Calculated properties

BaCu2Al3 [P6/mmm], (10-10) surface by r2SCAN+rVV10 => E_surf 1.03 J/m^2
ErFeRu [Imma], (101) surface by r2SCAN+rVV10 => E_surf 2.19 J/m^2
Mn3Co2 [R-3m], (20-25) surface by DFT-r2SCAN => E_surf 2.12 J/m^2
NaNdOsH6 [F-43m], (111) surface by DFT-r2SCAN => E_surf 0.93 J/m^2
Hf4GaC2 [Cmcm], (001) surface by DFT-r2SCAN => E_surf 2.19 J/m^2
Mn₁₅Ni₁₆Bi [Fm3̄m], (311)-oriented surface by DFT-r2SCAN (remark: perhaps lowered by a distortion) => E_surf 1.93 J/m^2
InRu₂O₆ [P3̄m1], (0001)-oriented surface by DFT-r2SCAN => E_surf 0.80 J/m^2
BaCuTe₂ [P2₁/c], (102̄)-oriented surface by DFT-r2SCAN => E_surf 0.18 J/m^2